{"compound": "gas-phase ion-pair formation e⁻ + SiMe3(CF3) → SiMe2(CF3)⁺ + CH3⁻ + e⁻", "method": "r2SCAN-D4//ωB97X-D3(BJ)", "remark": "not checked against measurements", "thermochemical threshold energy at 0 K [eV]": 11.15}
{"compound": "alpha-quartz SiO2", "space_group": "P3221", "system": "Pt on Si's site, charge 0, spin 1, about C2 symmetry, nucleus: Pt with 4 O at 1.87 to 1.89 Å, part of the defect and with the most spin", "method": "HSE06 hybrid DFT", "remark": "transition-metal guests' couplings missed their lab check; the orbital term is left out, and may be large", "axial ¹⁹⁵Pt hyperfine coupling b (A∥ = a + 2b) [MHz]": 70.3}
{"compound": "SiO2 on (001) silicon", "system": "added O atom (bonded to 1 H at 0.96 Å and 1 Si at 1.64 Å with an angle of 119°; 0.6 Å into the amorphous SiO2 from the interface) at a Si dangling bond (backed by three Si, a model of the Pb1 centre) with added OH (charge 0; 0.5 Å into the amorphous SiO2 from the interface) in a stack", "method": "PBEsol ΔSCF on HSE06 geometries", "remark": "atoms' shifts narrowly missed their lab check; one small model of the interface", "core-level O 1s binding-energy shift (relative to the mean line inside the amorphous SiO2 without the defect) [eV]": -1.19, "initial-state part of the O 1s shift (relative to the mean line inside the amorphous SiO2 without the defect) [eV]": -0.33, "final-state (screening) part of the O 1s shift (relative to the mean line inside the amorphous SiO2 without the defect) [eV]": -0.86}
{"compound": "amorphous indium zinc oxide (In:Zn = 1:1 in atomic ratio) with interstitial hydrogen", "system": "simulation cell of 162 atoms, sample ID 7", "method": "r2SCAN + transition-state theory", "remark": "a learned potential made the glass; not checked against measurements", "ratio of the proton's diffusivity to the deuteron's (at 100 °C)": 1.9, "ratio of the proton's diffusivity to the deuteron's (at 200 °C)": 1.8, "ratio of the proton's diffusivity to the deuteron's (at 300 °C)": 1.7, "ratio of the proton's diffusivity to the deuteron's (at 400 °C)": 1.6}
{"compound": "ZrSi2-type LuGe2", "method": "RPBE", "lattice constant a [Å]": 4.0576, "lattice constant b [Å]": 15.785, "lattice constant c [Å]": 3.9185}
{"compound": "amorphous gallium-zinc oxide (1:1 Ga:Zn)", "system": "Ga atom (bonded to 4 O; 3.76 Å from the defect) at interstitial H (charge -1; as H on metal; nearest metals Zn at 1.7 Å, Zn at 1.9 Å, Ga at 2.4 Å, Ga at 3.2 Å and Zn at 3.3 Å)", "method": "r2SCAN meta-GGA", "remark": "such values missed their lab check; a learned potential made the glass; usually not the lowest form at this charge; the sign means little, as η is near 1", "quadrupole coupling C_Q of ⁷¹Ga [MHz]": 13.5, "field-gradient asymmetry η": 0.92}
{"compound": "α-PbO2-type TiO2 with 1 In for Ti and 1 Cl for O in 8 formula units", "system": "lowest arrangement found, stress-free, space group P1", "method": "r2SCAN+rVV10", "remark": "not checked against measurements; the α-PbO2-type cell's phonons weren't tested", "mean bond length of In [Å]": 2.163, "effective coordination number of In": 5.7, "mean bond length of Ti [Å]": 1.918, "effective coordination number of Ti": 4.8}
{"compound": "underdense amorphous InGaZnO4 of density 5.24 g/cm³", "system": "In atom (neighbours O at 1.98, 2.06, 2.11 and 2.20 Å; nearest metal Ga at 3.34 Å; 4.55 Å from the defect) at an O vacancy (charge +1; the missing O was bonded to 2 Ga and 2 Zn; nearest metals Ga at 1.7 Å, Ga at 1.9 Å, Zn at 2.5 Å, Zn at 3.3 Å and Zn at 3.7 Å)", "method": "r2SCAN meta-GGA", "remark": "a learned potential made the glass; this form is never the stable one in HSE06", "net s spin on the atom (in its PAW sphere) [electrons]": 0.003, "net p spin on the atom (in its PAW sphere) [electrons]": 0.001, "net d spin on the atom (in its PAW sphere) [electrons]": 0.000}